Calculated properties

When Al1 B2 N3 (space group I-4m2, tetragonal) is calculated with PBE+D3(BJ) (remark: doubtful), the hole mass (harmonic mean over directions) is 0.800 m_e.
We ran LDA on Al1 N3 Sc2 (space group I4/mmm, tetragonal) (+4.5% uniaxial strain along [001], other dimensions held) (remark: doubtful: the gap is so narrow that the bands may be inverted) and found that its hole mass (harmonic mean over directions) is 0.324 m_e.
When Mg2 O6 Si1 Ti1 (space group R3, rhombohedral) is calculated with r2SCAN (remark: doubtful), the hole mass (harmonic mean over directions) is 1.647 m_e.
When InGaAlP3 (space group P3m1) (+2.4% uniaxial strain along [0001]) is calculated with r²SCAN+D3(BJ), the hole mass (harmonic mean over directions) is 0.277 m_e, the energy relative to the unstrained cell is 5.719 meV/atom and the uniaxial stress, positive in tension is 3.571 GPa.